fcc Al(111) with one adsorbed Ti atom per cell, 111 Å² surface cell by DFT (r2SCAN) → d(Al–Ti), mean over bonds between added atoms and substrate 2.67 Å